r2SCAN+D3(BJ)-ATM run on O4 Ta1 Ti1 [P2/c], (010)-oriented surface, 16.9 Å slab finished: net magnetization = 0.17 Bohr magnetons per atom
DFT-PBEsol run on Fe9 Pd2 Pt1 [P-3m1], (0001)-oriented surface, 19.1 Å slab finished: net magnetization = 2.08 Bohr magnetons per atom
HSEsol run on F8 Ni2 Sr1 Zn1 [Cmmm] finished: net magnetization = 0.33 Bohr magnetons per atom
DFT (r2SCAN) run on Al4 Co3 Mn1 [P4/mmm], (110)-oriented surface, 10.0 Å slab finished: net magnetization = 0.50 Bohr magnetons per atom
r2SCAN+rVV10 run on Al1 Cr1 Mn1 Ti1 [F-43m] (remark: doubtful) finished: net magnetization = 0.99 Bohr magnetons per atom
r2SCAN+rVV10 run on Cr1 Cs1 Se2 [R-3m], (11-20)-oriented surface, 9.6 Å slab finished: net magnetization = 0.75 Bohr magnetons per atom
r2SCAN+rVV10 run on Ga1 Mn1 Rh2 [Fm-3m], (110)-oriented surface, 10.6 Å slab finished: net magnetization = 1.16 Bohr magnetons per atom
SCAN run on Cr1 Cu1 S2 [R3m], (11-20)-oriented surface, 3.5 Å slab finished: net magnetization = 0.75 Bohr magnetons per atom
DFT (r2SCAN) run on Al4 Ir2 Mn1 [R-3m] finished: net magnetization = 0.48 Bohr magnetons per atom
hybrid DFT (HSE06) run on C1 Co4 Fe2 Ge2, (101)-cut slab, ~12 Å slab cut parallel to {111} of the cubic parent structure, with Rh occupying the outermost Co sites finished: net magnetization = 0.96 Bohr magnetons per atom
AM05 run on Mn1 Rh3 Sc2 [P-3m1], (11-20)-oriented surface, 8.8 Å slab finished: net magnetization = 0.71 Bohr magnetons per atom
BLYP run on Cl6 Re1 Tl2 [Fm-3m], (111)-oriented surface, 16.9 Å slab (remark: not the ground state) finished: net magnetization = 0.33 Bohr magnetons per atom
DFT (r2SCAN) run on Co3 Fe1 Y2 [P6_3/mmc] finished: net magnetization = 0.91 Bohr magnetons per atom
DFT-PBEsol run on Ga1 O3 V1 [P6_3/mmc], (10-10)-oriented surface, 10.9 Å slab (remark: doubtful: this method may have relaxed the cell to another structure than the given one) finished: net magnetization = 0.33 Bohr magnetons per atom
AM05 run on Fe4 Sn6 Y1, (001)-cut slab, ca. 9 Å thick, in the ordered crystal's own setting, outermost Sn sites occupied by Si finished: net magnetization = 0.50 Bohr magnetons per atom
DFT (r2SCAN) run on Au1 Fe1 La3 [C2/m], (010)-oriented surface, 7.7 Å slab finished: net magnetization = 0.10 Bohr magnetons per atom
hybrid DFT (HSE06) run on Mn3CoFe6Ni6 [I4mm] finished: net magnetization = 2.24 Bohr magnetons per atom
hybrid DFT (HSE06) run on Ga5 Ir6 Ni1, (001)-cut slab, ~13 Å slab cut parallel to {110} of the cubic parent structure, with Al occupying the outermost Ga sites finished: net magnetization = 0.18 Bohr magnetons per atom
vdW-DF run on FeCoPt2O6 [Cmmm] finished: net magnetization = 0.50 Bohr magnetons per atom
DFT-PBEsol run on Al5 Co6 Ge1 [Cmmm], (010)-oriented surface, 12.0 Å slab finished: net magnetization = 0.00 Bohr magnetons per atom
hybrid DFT (HSE06) run on Co1 P1 Rh1 [P4/nmm], (101)-oriented surface, 9.0 Å slab finished: net magnetization = 0.44 Bohr magnetons per atom
DFT-PBEsol run on Fe3Ni [Immm], (100) surface, 8.6 Å film finished: net magnetization = 2.19 Bohr magnetons per atom
HISS run on Br3 Cs1 Ni1 [P6_3/mmc], (11-20)-oriented surface, 14.8 Å slab finished: net magnetization = 0.40 Bohr magnetons per atom
PBEsol+SOC run on Al1 Ce1 Cu1 [P-62m] finished: net magnetization = 0.14 Bohr magnetons per atom